Simulation summary

a free-standing (011) film of 8 cation layers cut from polar orthorhombic (Pca21) HfO2, polar axis c, with 1 × (F⁻ added on the positive face and O replaced by F on the negative face) per 37 Å² cell by r²SCAN+rVV10 (remark: not checked against measurements; the bare film is only metastable) → reaction energy ΔEr of the bare film with HF, releasing H2O, per pair of charges placed on the faces (negative if exothermic) -4.130 eV, ΔIP vs. bare film (bulk VBM reference, mean of both surfaces) 1.35 eV
4H-SiC (P63mc), Mg on Si's site next to interstitial F, 4H polytype, charge -1, on the Si site with 4 C at 1.88 to 1.89 Å by r2SCAN (remark: such values missed their lab check) → initial-state C 1s core-level binding energy shift relative to the pristine crystal for an atom 3.2 Å from the defect center -0.11 eV, initial-state Si 2p core-level binding energy shift relative to the pristine crystal, averaged over 2 atoms at 3.2 Å from the defect center (lower value of 2 inequivalent site types at that distance) -0.68 eV, initial-state ΔEB(Si 2p) w.r.t. perfect crystal (avg. of 2 atoms at r = 3.2 Å from defect center, higher-valued of 2 site types at this r) -0.31 eV, initial-state Si 2p core-level binding energy shift relative to the pristine crystal for an atom 3.3 Å from the defect center -0.57 eV, initial-state EB(defective) − EB(pristine) for C 1s, averaged over 2 atoms 3.4 Å from the defect center -0.18 eV
the reaction Rh(EtCp)(cod)(g) + 9/2 CH3OH(g) → Rh(s) + 15/2 C2H4(g) + 9/2 HCHO(g), cod: 1,5-cyclooctadiene by optB88-vdW//rev-vdW-DF2 (remark: this method missed its lab check, putting depositions too far uphill) → electronic reaction energy ΔEr 7.39 eV, reaction free energy at 200 °C with each gas at 1 bar 1.20 eV, reaction free energy at 300 °C with each gas at 1 bar 0.10 eV, reaction free energy at 400 °C with each gas at 1 bar -0.99 eV
orthorhombic ZrO2 (Pca21), polar orthorhombic structure, axes b < c < a, in shear on (110) along [001], other stresses relaxed by r2SCAN → relative change in shear-plane spacing at 1.4% shear strain 0.0 %, relative change in shear-plane spacing at 3.5% shear strain 0.0 %, relative change in shear-plane spacing at 5.2% shear strain 0.1 %, relative change in shear-plane spacing at 6.1% shear strain 0.1 %, relative change in shear-plane spacing at 7% shear strain 0.1 %, relative change in shear-plane spacing at 7.9% shear strain 0.2 %
substitutional F on the O site in amorphous In-Ga-O (In:Ga = 1:2), at an O site originally bonded to Ga at 1.94 Å, Ga at 1.97 Å, In at 2.19 Å by DD-PBE0 (remark: a learned potential made the glass; not checked against measurements; one site in one model) → Fermi level, counted upwards from the conduction band minimum, at which the ion takes two electrons and parts into a neutral O vacancy and a distant ion (charge +1) 0.46 eV
Si, In_Si-Ge_Si associate, net spin 1 μB at charge 0 and 0 μB at charge -1 by HSE06 (remark: the carrier changes its orbital on the way; from an extrapolated curve; such barriers missed their lab check, and real ones can be far lower) → classical activation energy for electron capture at charge 0, from the CC diagram 0.94 eV, Marcus barrier for conduction-band electron capture by the 0 charge state 1.44 eV, classical barrier for hole capture at charge state -1 (configuration-coordinate diagram) 0.01 eV, hole capture barrier from Marcus theory (initial charge state -1) 0.00 eV
cubic RuTi (Pm-3m), migration of the oxygen interstitial by PBEsol + harmonic transition-state theory on rescaled r²SCAN geometries and vibrations (remark: not checked against measurements) → log₁₀ D (D in m²/s) at 100 °C -30.4, log₁₀ D (D in m²/s) at 400 °C -19.7, log₁₀ D (D in m²/s) at 800 °C -14.7, Arrhenius activation energy Ea of diffusion at 400 °C 1.79 eV, log10 of the diffusion pre-exponential factor D0 (m²/s) at 400 °C -6.3
6-layer stack of BN in Ab Bc Ab Bc Ca Bc stacking, sites lettered from the bottom, anions in capitals by r²SCAN+rVV10 (remark: not checked against measurements) → projected weight of the lowest-energy conduction band state on layer 5 from the bottom 47 %, projected weight of the lowest-energy conduction band state on layer 6 from the bottom 7 %
single Ni adatom at an A step (with a square microfacet) of Ir(111) by transition-state theory on r²SCAN+rVV10 (remark: this method missed its lab check on barriers; functionals disagree on its spin) → adatom jump rate per path on the terrace at 25 °C 2.3e+08 s⁻¹, adatom jump rate per path on the terrace at 100 °C 1.5e+09 s⁻¹, adatom jump rate per path on the terrace at 250 °C 1.3e+10 s⁻¹, adatom jump rate per path on the terrace at 400 °C 4.4e+10 s⁻¹
α-cristobalite SiO2(101) with 4.9 single silanols per nm², etch step (*O)2SiCl2 + Cl2(g) → (*O)SiCl3 + *OCl (Cl2 breaking the Si-O back bond; once the site has reacted with 1 HCl), 1.63 nm² cell by HSE06-D3(BJ)//r²SCAN+rVV10 with a ωB97M-V cluster correction (remark: not checked against measurements) → pre-reaction adsorption energy (negative = favorable) -0.34 eV, ΔE (separated reactants → product) 1.29 eV
adsorbate-free GaN(10-10), ordered monolayer of the phosphonic acid C4H11O3P (R-PO(OH)2 → RPO3H* + H*, R = butyl, H* on a surface anion) by BEEF-vdW on rev-vdW-DF2 geometries (remark: not checked against measurements; a small difference, which magnifies errors; at one density or more, protons moved, so the layer isn't quite the equation's product) → energy change per molecule added on taking the packing density from 2.43 to 3.04 per nm² (negative if energy is released) -5.4 eV, energy change per molecule added on taking the packing density from 3.04 to 4.06 per nm² (negative if energy is released) -1.6 eV
a-In-Zn-O (cation ratio In:Zn = 2:1), In atom (with a share of the trapped electrons; neighbours O at 2.08, 2.09, 2.13 and 2.33 Å; nearest metal In at 2.89 Å; 1.95 Å from the defect) at an O vacancy with one H 3.3 Å away (charge -1; as H on metal; the missing O was bonded to 3 In and 1 Zn; the metals nearest to the vacant site are In at 1.8 Å, In at 1.9 Å, In at 2.0 Å, In at 3.4 Å and In at 3.5 Å) by LAK on r²SCAN geometries (remark: such values missed their lab check, which had only other elements; a learned potential made the glass; metals trap two of the electrons, and in HSE06 such forms are almost never as stable as charge +1) → ¹¹⁵In NQCC (C_Q) 104 MHz, electric-field-gradient (EFG) asymmetry η 0.77